formula; symmetry; case; functional; remark; result
barium metaniobate (BaNb₂O₆); Pbam, #55; point defect Baᵢ, in the growth that favours it most; r2SCAN with HSE06 band edges; further charges may be stable; formation energy E_f of the defect with charge +2 for a Fermi level at the top of the valence band -3.29 eV
Ti₂O(PO₄)₂; P1̄, #2; point defect Nb_Ti, site 2i at 0.28 0.77 0.15, in the growth that favours it most; r2SCAN with HSE06 band edges; further charges may be stable; "formation energy E_f of the defect with charge +1 for a Fermi level at the top of the valence band -3.17 eV; formation energy E_f of the defect with charge 0 for a Fermi level at the top of the valence band 0.87 eV; formation energy E_f of the defect with charge -1 for a Fermi level at the top of the valence band 6.57 eV"
α-bismuth tantalate; -; point defect V_Ta, in the growth that favours it most; r2SCAN with HSE06 band edges; -; formation energy E_f of the defect with charge +3 for a Fermi level at the top of the valence band 3.02 eV
YWN₃; P2₁/m, #11; point defect W_Y, in equilibrium with the phases into which the crystal would decompose; r2SCAN with HSE06 band edges; -; "formation energy E_f of the defect with charge +3 for a Fermi level at the top of the valence band -1.88 eV; formation energy E_f of the defect with charge +2 for a Fermi level at the top of the valence band -0.45 eV; formation energy E_f of the defect with charge +1 for a Fermi level at the top of the valence band 1.28 eV; formation energy E_f of the defect with charge 0 for a Fermi level at the top of the valence band 3.42 eV; formation energy E_f of the defect with charge -1 for a Fermi level at the top of the valence band 5.91 eV"
thorium nitride bromide (ThNBr); P4/nmm, #129; point defect N_Br, in the growth that favours it most; r2SCAN+rVV10 with HSE06 band edges; further charges may be stable; "formation energy E_f of the defect with charge +4 for a Fermi level at the top of the valence band -0.92 eV; formation energy E_f of the defect with charge +3 for a Fermi level at the top of the valence band -0.34 eV; formation energy E_f of the defect with charge +2 for a Fermi level at the top of the valence band 0.34 eV"
NaBa₄Sb₃O₁₂; Im3̄m, #229; point defect W_Sb, in the growth that favours it most; r2SCAN with HSE06 band edges; further charges may be stable; "formation energy E_f of the defect with charge +1 for a Fermi level at the top of the valence band -2.54 eV; formation energy E_f of the defect with charge 0 for a Fermi level at the top of the valence band 0.54 eV"
Ba2CaPd3O6; Fmmm; interstitial H, in the growth that favours it most; r2SCAN with HSE06 band edges; further charges may be stable; formation energy E_f of the defect with charge +1 for a Fermi level at the top of the valence band -0.30 eV
BaCa₅Te₆; C2/m, #12; point defect Mn_Ca, site 2d at 0 0.5 0.5, in the growth that favours it most; r2SCAN+rVV10 with HSE06 band edges; -; "formation energy E_f of the defect with charge +2 for a Fermi level at the top of the valence band 0.98 eV; formation energy E_f of the defect with charge +1 for a Fermi level at the top of the valence band 0.53 eV; formation energy E_f of the defect with charge 0 for a Fermi level at the top of the valence band 0.60 eV"
Ba2ZnO3; C2/c; Eu on Ba's site, site 8f at 0.24 0.1 0.93, in the growth that favours it most; r2SCAN with HSE06 band edges; -; "formation energy E_f of the defect with charge +1 for a Fermi level at the top of the valence band -1.73 eV; formation energy E_f of the defect with charge 0 for a Fermi level at the top of the valence band 0.62 eV"
C-type dysprosium(III) oxide; -; point defect Zr_Dy, site 8a at 0 0 0, in the growth that favours it most; r2SCAN with HSE06 band edges; further charges may be stable; formation energy E_f of the defect with charge 0 for a Fermi level at the top of the valence band 0.38 eV
ordered GaSb₀.₇₅As₀.₂₅; I4̄2m, #121; point defect Sbᵢ, in the growth that favours it most; r2SCAN+rVV10 with HSE06 band edges; -; "formation energy E_f of the defect with charge +1 for a Fermi level at the top of the valence band 2.58 eV; formation energy E_f of the defect with charge 0 for a Fermi level at the top of the valence band 3.37 eV; formation energy E_f of the defect with charge -1 for a Fermi level at the top of the valence band 3.46 eV"
LiNbO3-type ZnTiO3; R3c; Co on Zn's site, in the growth that favours it most; r2SCAN with HSE06 band edges; further charges may be stable; formation energy E_f of the defect with charge 0 for a Fermi level at the top of the valence band 0.05 eV
ordered Hf₀.₅Ti₀.₅O₂; P1̄, #2; point defect Oᵢ, in the growth that favours it most; r2SCAN with HSE06 band edges; -; formation energy E_f of the defect with charge +2 for a Fermi level at the top of the valence band 0.91 eV
Cs₃IO₅; Cmcm, #63; point defect Oᵢ, in equilibrium with the phases into which the crystal would decompose; r2SCAN with HSE06 band edges; -; formation energy E_f of the defect with charge +1 for a Fermi level at the top of the valence band 0.50 eV
beta-strontium imide; -; point defect P_N, in the growth that favours it most; r2SCAN with HSE06 band edges; -; formation energy E_f of the defect with charge +3 for a Fermi level at the top of the valence band -0.26 eV
BaMgO₂; P4/nmm, #129; point defect Mn_Mg, in the growth that favours it most; r2SCAN with HSE06 band edges; -; formation energy E_f of the defect with charge 0 for a Fermi level at the top of the valence band 0.24 eV
RbTmO2; R-3m; interstitial Tm, in the growth that favours it most; r2SCAN with HSE06 band edges; further charges may be stable; "formation energy E_f of the defect with charge +3 for a Fermi level at the top of the valence band -2.74 eV; formation energy E_f of the defect with charge +2 for a Fermi level at the top of the valence band 1.42 eV"
hexagonal antiperovskite Ba₃SbN; -; point defect Baᵢ, in the growth that favours it most; r2SCAN+rVV10 with HSE06 band edges; -; "formation energy E_f of the defect with charge +2 for a Fermi level at the top of the valence band 1.16 eV; formation energy E_f of the defect with charge +1 for a Fermi level at the top of the valence band 1.95 eV"
KSc₂F₇; Cmmm, #65; point defect Kᵢ, in the growth that favours it most; r2SCAN with HSE06 band edges; further charges may be stable; formation energy E_f of the defect with charge 0 for a Fermi level at the top of the valence band 0.20 eV
rutile titania; P4₂/mnm, #136; point defect S_O, in the growth that favours it most; r2SCAN with HSE06 band edges; further charges may be stable; "formation energy E_f of the defect with charge +4 for a Fermi level at the top of the valence band -6.55 eV; formation energy E_f of the defect with charge +2 for a Fermi level at the top of the valence band -1.29 eV; formation energy E_f of the defect with charge +1 for a Fermi level at the top of the valence band 0.69 eV; formation energy E_f of the defect with charge 0 for a Fermi level at the top of the valence band 2.20 eV"
Sr₂GaNbO₆; I4/m, #87; point defect Nb_Ga, in the growth that favours it most; r2SCAN with HSE06 band edges; further charges may be stable; "formation energy E_f of the defect with charge +2 for a Fermi level at the top of the valence band -6.75 eV; formation energy E_f of the defect with charge +1 for a Fermi level at the top of the valence band -2.76 eV; formation energy E_f of the defect with charge 0 for a Fermi level at the top of the valence band 1.34 eV; formation energy E_f of the defect with charge -1 for a Fermi level at the top of the valence band 5.59 eV"
lanthanum borogermanate (LaGeBO₅); P3₁, #144; point defect Al_Ge, in the growth that favours it most; r2SCAN with HSE06 band edges; -; "formation energy E_f of the defect with charge 0 for a Fermi level at the top of the valence band 2.05 eV; formation energy E_f of the defect with charge -1 for a Fermi level at the top of the valence band 3.23 eV"
tetragonal perovskite lead titanium oxide; -; point defect Feᵢ, in the growth that favours it most; r2SCAN with HSE06 band edges; further charges may be stable; formation energy E_f of the defect with charge +1 for a Fermi level at the top of the valence band 0.35 eV
Lu₄Zr₃O₁₂; P1, #1; point defect Nb_Zr, site 1a at 0.39 0.69 0.86, in the growth that favours it most; r2SCAN with HSE06 band edges; -; "formation energy E_f of the defect with charge +1 for a Fermi level at the top of the valence band -3.82 eV; formation energy E_f of the defect with charge 0 for a Fermi level at the top of the valence band 0.35 eV; formation energy E_f of the defect with charge -1 for a Fermi level at the top of the valence band 5.34 eV; formation energy E_f of the defect with charge -2 for a Fermi level at the top of the valence band 10.64 eV; formation energy E_f of the defect with charge -3 for a Fermi level at the top of the valence band 16.00 eV"